When Li4TiO4 (Cmcm) (-1% uniaxial strain along [001]) is calculated with GLLB-SC (remark: doubtful), the directional harmonic mean hole mass ⟨1/m_h*⟩⁻¹ is 3.168 m0.
When cubic Si3As4 (P-43m) is calculated with GGA-PBE, the directional harmonic mean hole mass ⟨1/m_h*⟩⁻¹ is 0.331 m0, the Hill shear modulus is 38.15 GPa, the modulus of elasticity (Hill average) is 93.81 GPa, the c11 is 96.33 GPa and the c12 is 38.47 GPa.
We ran GGA-PBE on B1 LiCl (+4.5% biaxial strain parallel to (110), zero out-of-plane strain) (remark: doubtful) and found that its directional harmonic mean hole mass ⟨1/m_h*⟩⁻¹ is 1.178 m0.
We ran GGA-PBE on rhombohedral ScGaO3 (R32) (remark: doubtful) and found that its directional harmonic mean hole mass ⟨1/m_h*⟩⁻¹ is 1.443 m0.
When trigonal Cd3Zn3S5Se (P3m1) is calculated with PBEsol+D3, the directional harmonic mean hole mass ⟨1/m_h*⟩⁻¹ is 0.336 m0.
We ran GGA-PBE on tetragonal PbZrO3 (I4/m) and found that its directional harmonic mean hole mass ⟨1/m_h*⟩⁻¹ is 1.146 m0.
Measurements on CdTe (F-43m) find a hole mass of 0.72 m_e. When hexagonal CdTe is calculated with GGA-PBEsol, the directional harmonic mean hole mass ⟨1/m_h*⟩⁻¹ is 0.166 m0.
When tetragonal Pb2TiHfO6 (P4/mmm) (under 8 GPa pressure) is calculated with GGA-PBE, the directional harmonic mean hole mass ⟨1/m_h*⟩⁻¹ is 0.400 m0.
We ran PBEsol+D3 on trigonal CdZnSSe (P3m1) ((0001) biaxial strain, ε = +0.75%) and found that its directional harmonic mean hole mass ⟨1/m_h*⟩⁻¹ is 0.288 m0.
We ran r²SCAN+D3(BJ) on monoclinic Mo4SSe7 (Pm) (uniaxial strain ε = +2% along [100]) and found that its directional harmonic mean hole mass ⟨1/m_h*⟩⁻¹ is 0.852 m0, its elastic strain energy is 4.298 meV per atom and its longitudinal stress in uniaxial tension (+) or compression (−) is 3.374 GPa.
When monoclinic AlScSi2O7 (C2) is calculated with GGA-PBE (remark: doubtful), the directional harmonic mean hole mass ⟨1/m_h*⟩⁻¹ is 2.696 m0.
We ran r²SCAN on rhombohedral AgHF2 (R-3m) (remark: doubtful) and found that its directional harmonic mean hole mass ⟨1/m_h*⟩⁻¹ is 5.631 m0.
We ran PBE+D3(BJ) on Al8Te2Se3S3 (P3m1) and found that its directional harmonic mean hole mass ⟨1/m_h*⟩⁻¹ is 0.314 m0.
We ran r²SCAN+D3(BJ) on Mo2Se3Te (Imm2) (-1.5% biaxial strain in the (010) plane) (remark: doubtful) and found that its directional harmonic mean hole mass ⟨1/m_h*⟩⁻¹ is 0.897 m0.
We ran SCAN on trigonal Cd3SSeTe (P3m1) (remark: doubtful: the gap is so narrow that the bands may be inverted) and found that its directional harmonic mean hole mass ⟨1/m_h*⟩⁻¹ is 0.192 m0.
When monoclinic La2ScInO6 (P21/c) ((001) biaxial strain, ε = -1.2%) is calculated with vdW-DF-C09, the directional harmonic mean hole mass ⟨1/m_h*⟩⁻¹ is 1.166 m0.
When cubic Sr2ZrGeO6 (Fm-3m) is calculated with revPBE (remark: doubtful), the directional harmonic mean hole mass ⟨1/m_h*⟩⁻¹ is 1.233 m0.
We ran SCAN on trigonal HfGeSi2O8 (P3m1) and found that its directional harmonic mean hole mass ⟨1/m_h*⟩⁻¹ is 1.994 m0.
When orthorhombic Pb2ZrTiO6 (Amm2) (uniaxial strain ε = +2% along [100]) is calculated with PBEsol+U, the directional harmonic mean hole mass ⟨1/m_h*⟩⁻¹ is 0.542 m0.
When monoclinic Y6ScInN8 (C2/m) is calculated with GGA-PBE, the directional harmonic mean hole mass ⟨1/m_h*⟩⁻¹ is 0.513 m0.
We ran revPBE on Ga3Al3P5As (P3m1) (+1% biaxial strain in the (0001) plane) and found that its directional harmonic mean hole mass ⟨1/m_h*⟩⁻¹ is 0.335 m0.
We ran rev-vdW-DF2 on GaSBr (Pmmn) (remark: doubtful) and found that its directional harmonic mean hole mass ⟨1/m_h*⟩⁻¹ is 0.683 m0.
When orthorhombic Pd3Nb2Se8 (Pbam) is calculated with r²SCAN, the directional harmonic mean hole mass ⟨1/m_h*⟩⁻¹ is 0.740 m0.
We ran GGA-PBE on TiSi2O6 (C222) and found that its directional harmonic mean hole mass ⟨1/m_h*⟩⁻¹ is 2.068 m0.